First-principles data

Formula, System, Functional, Remark, Polarization reversal barrier [meV per formula unit]
Pca2_1 HfO2:Sc with 6.25% Sc on the cation sublattice and 1.56% compensating plus 1.56% uncompensated V_O on the O sublattice, "fully relaxed, one Hf30Sc2O62 SQS, uniform shift-across (SA) switching path through Pbcm, O passing through the cation planes", HSE06 on r2SCAN+rVV10 geometries, not checked against measurements, 196.7
wurtzite AlN with 16.7% Mg and 8.33% Ta on the cation sublattice, "stress-free, one Al36Mg8Ta4N48 SQS, most favourable unconstrained ferroelectric reversal path identified in a cell of 48 f.u.", DFT (LDA), not checked against measurements, 81.0